Simulation summary

1. Al1 As2 Ga2 In1 P2 (P2): PET-OMat-S (machine-learned potential) mixing enthalpy with respect to P-42m InGa$_2$AlP$_4$ and P-42m InGa$_2$AlAs$_4$ 7.821 meV atom⁻¹
2. Al1 As1 Ga2 In1 P3 (Cm): DFT-HSE06 (remark: doubtful: it includes the strain energy of another functional's geometry) mixing enthalpy with respect to P-42m InGa$_2$AlP$_4$ and P-42m InGa$_2$AlAs$_4$ 5.610 meV atom⁻¹